DFT results

alpha-quartz SiO2 (P3221), C on O's site next to interstitial H, charge 0, spin 1/2, about C1 symmetry, nucleus: O with 2 Si at 1.61 to 1.62 Å, 2.85 Å from the atom with the most spin; DD-PBE0 on HSE06 geometries; Fermi contact hyperfine coupling a_iso of ¹⁷O -3.52 MHz; anisotropic part b of the ¹⁷O hyperfine interaction (A∥ = a_iso + 2b) -3.24 MHz; ¹⁷O C_Q -5.30 MHz; Voronoi atomic spin population ρ 0.018 electrons
baddeleyite-type HfO2, Sc_Hf, charge 0, spin 1/2, about C1 symmetry, nucleus: O with 2 Hf at 2.02 to 2.03 Å and 1 Sc at 2.14 Å, 2.75 Å from the atom with the most spin; r²SCAN on HSE06 geometries (remark: a lower, rearranged state exists; in a test radical the isotropic part was over 25% off the all-electron value); Fermi contact hyperfine coupling a_iso of ¹⁷O -6.94 MHz; anisotropic part b of the ¹⁷O hyperfine interaction (A∥ = a_iso + 2b) -8.44 MHz
InGaZnO4 (P2/m), Tc on Ga's site, Ga and Zn ordered in rows, charge +3, spin 1/2, about Cs symmetry, nucleus: O with 1 Tc at 1.78 Å and 2 Zn at 2.12 Å, 1.78 Å from the atom with the most spin; r²SCAN on HSE06 geometries (remark: in a test radical the isotropic part was over 25% off the all-electron value); Fermi contact hyperfine coupling a_iso of ¹⁷O -16.8 MHz; anisotropic part b of the ¹⁷O hyperfine interaction (A∥ = a_iso + 2b) -23.6 MHz
sinoite (Si2N2O), Va_Si, charge -1, spin 1/2, about C1 symmetry, nucleus: O with 2 Si at 1.63 Å, 2.59 Å from the atom with the most spin; DD-PBE0 on HSE06 geometries (remark: this charge is never the stable one); Fermi contact hyperfine coupling a_iso of ¹⁷O -10.6 MHz; anisotropic part b of the ¹⁷O hyperfine interaction (A∥ = a_iso + 2b) -7.77 MHz; ¹⁷O C_Q -5.33 MHz; Voronoi atomic spin population ρ 0.041 electrons